c-In2O3, zinc incorporated on the indium sublattice (ZnIn), at the 24d position, 6 × O at ⟨d⟩ = 2.19 Å by DD-RSH-CAM (remark: a further charge may be stable; this method missed its lab check) -> highest stable defect charge state 2 e, q_min (lowest stable charge state) -1 e
aqueous cleavage of the Si-O bond of Si(OSiH3)2(CH3)-OSiH3 (a cluster model of a low-k organosilicate) by NH2OH (by its O), associative pathway, 3 additional explicit waters, etchant concentration 1 mol/L by ωB97M-V/C-PCM//B3LYP-D4 (remark: this method missed its lab check; the change with temperature is unreliable) -> log10 of the per-bond transition state theory rate in s⁻¹ at 80 °C in 1 M etchant -3.8
bare W(110) slab, reaction MoCp2H2 → MoH(C5H5)2* + H* (MoCp2H2 = bis(cyclopentadienyl)dihydridomolybdenum) at a full inhibitor layer of acetylacetone (enol) (bound by Hacac → C5H7O2* + ½ H2; 2.7 per nm²), less one molecule per cell,, slab cell with a surface area of 1.48 nm² by rev-vdW-DF2//r²SCAN+rVV10 (remark: not checked against measurements; an unconfirmed saddle) -> saddle-point energy relative to the isolated reactants -2.35 eV, ΔE_TS = E_TS(with inhibitor) − E_TS(without inhibitor), best site on each surface 2.12 eV
trimethylsilylated α-cristobalite SiO2(101) (2.4 OSiMe3/nm², 2.4 OH/nm²), F atom (in F3Si; bonded to Si; one of 3 alike) of reacted SiF4 (split into CH3F3Si (with CH3 from the slab, with no bond to the surface) and F (on Si)), surface coverage 0.61 nm⁻² by PBEsol ΔSCF on r²SCAN+rVV10 geometries (remark: its lab check passed, but had no case like this; one of several forms of this termination; other products may be lower) -> F 1s XPS binding energy referred to the vacuum level of the surface before adsorption and calibrated to a single measured peak 692.20 eV
cristobalite-like GeSe2 (#122), tantalum incorporated on the germanium sublattice (TaGe) by DD-RSH-CAM (remark: a further charge may be stable; this method missed its lab check) -> highest stable defect charge state 1 e, q_min (lowest stable charge state) -2 e
WSe2 (2H, freestanding monolayer, 2% biaxial compression) with Re in place of one W atom by HSE06 (remark: a hybrid suits the metal reservoir poorly; a lower bound, as the guest's own compounds aren't counted; not checked against measurements) -> neutral defect formation energy under W-rich conditions, with μ_Re referenced to hcp Re 1.52 eV, neutral defect formation energy under Se-rich conditions, with μ_Re referenced to hcp Re -0.39 eV
alpha-MoSi2 (I4/mmm) by PBEsol + Boltzmann transport (remark: the same calculation in r2SCAN missed its lab check) -> phonon-limited electrical resistivity along a at 673 K 47.1 uOhm cm, c-axis phonon-limited resistivity at 673 K 31.8 uOhm cm, direction-averaged phonon-limited resistivity at 673 K 40.6 uOhm cm
the transition state in the aqueous cleavage of the Sn-O bond of Sn(OH)2F-OSn(OH)3 (a cluster model of SnO2) by OH⁻, 3 further explicit waters, etchant at 1 mol/L, hydrolysis; at this point: Sn-O breaks by ωB97M-V/SMD//B3LYP-D4 -> Wiberg bond index of the Sn–O bond to the leaving group 0.07, intrinsic atomic orbital (IAO) charge on the Sn center 2.00 e, leaving-oxygen IAO charge -0.90 e